Computed values

r2SCAN gives As4 Hf1 Ni2 Pd2 Ti2 in No. 6 a states at the Fermi level per eV per atom of its element (Hf 5d) of 0.12, a states at the Fermi level per eV per atom of its element (Ti 3d) of 0.30, a states at the Fermi level per eV per atom of its element (Ni 3d) of 0.13, a states at the Fermi level per eV per atom of its element (Pd 4d) of 0.065, a states at the Fermi level per eV per atom of its element (As 4s) of 0.003 and a states at the Fermi level per eV per atom of its element (As 4p) of 0.057.
r2SCAN+U+rVV10 predicts that Br8 Fe2 Fr3 in No. 8 has an other spins edge below the valence band top of 0.60 eV and an other spins edge above the conduction band bottom of 2.90 eV.
r2SCAN+rVV10 predicts that Br2 Fr4 O1 in No. 139 has a field gradient Vzz (O) of 1.61 ×10²¹ V/m², a field gradient's asymmetry (O) of 0.00, a quadrupole coupling size (O) of 0.994 MHz, a highest NQR line (O) of 0.298 MHz, a field gradient Vzz (Br) of -3.05 ×10²¹ V/m² and a field gradient's asymmetry (Br) of 0.00.
r2SCAN predicts that MgPd6In in I4mm has a resistivity times mean free path along worst axis of 22.2 ×10⁻¹⁶ Ω m².
r2SCAN+rVV10 predicts that Br7 Ru1 Tl3 in No. 1 has an electron mass (at 8° from b) of 1.0 m_e and an electron mass (at 17° from the normal to the bc plane) of 2.2 m_e.
r2SCAN predicts that Ga2 In2 La1 in No. 139 has a unscreened plasma energy of free electrons of 5.30 eV, a least unscreened plasma energy over polarisations of 4.88 eV, a lowest plasmon of 12.26 eV, a plasmonic quality −ε1/ε2 at 633 nm of 0.09, a sunlight absorbed by an opaque piece of 33 % and a daylight through a 10 nm film of 17 %.
r2SCAN predicts that Hf4CoAuP2 in Pm has an electrons per atom (filled shells, Hf 5d) of 3.1, a band centre from the Fermi level (filled shells, Hf 5d) of -2.59 eV, an electrons per atom (filled shells, Co 3d) of 7.9, a band centre from the Fermi level (filled shells, Co 3d) of -2.00 eV, an electrons per atom (filled shells, Au 5d) of 9.4 and a band centre from the Fermi level (filled shells, Au 5d) of -6.03 eV.
r2SCAN+U predicts that Ni1 O6 Pu1 Y1 in No. 163 has a sizes of spin moments (with spin-orbit coupling, Ni) of 1.67 μB and a sizes of spin moments (with spin-orbit coupling, Pu) of 1.07 μB.
r2SCAN gives Cd2 Pd1 Sr1 in No. 63 a formation energy of -0.52 eV/atom.
r2SCAN+rVV10 gives I2 Te2 Th1 in No. 12 an electron mass (at 34° from a) of 0.16 m_e, an electron mass (at 34° from the normal to the ab plane) of 2.8 m_e and an electron mass (along b) of 3.6 m_e.
r2SCAN predicts that ZrBe2 in P6/mmm has a permittivity at 633 nm (ε1) of -6.6 and a permittivity at 633 nm (ε2) of 12.
r2SCAN+rVV10 gives RbCuHfSe3 in P21/m a band centre from the valence band top (filled shells, Se 4p) of -3.32 eV.
r2SCAN+rVV10 gives Br2 Cl2 Rb2 Sn1 in No. 139 a quadrupole coupling size (Cl) of 17.8 MHz and a highest NQR line (Cl) of 8.99 MHz.
HSE06 predicts that CsCuRhF6 in Imma has a calculated least direct gap of 3.27 eV.
r2SCAN gives Ac3 O10 Tc2 in No. 12 a volume of 14.1 Å³/atom.
r2SCAN gives V2MnFeIr2Al2 in P-4m2 an electrons per atom (filled shells, V 3d) of 3.8, a band centre from the Fermi level (filled shells, V 3d) of -2.83 eV, an electrons per atom (filled shells, Mn 3d) of 6.1, a band centre from the Fermi level (filled shells, Mn 3d) of -1.63 eV, an electrons per atom (filled shells, Fe 3d) of 6.9 and a band centre from the Fermi level (filled shells, Fe 3d) of -2.10 eV.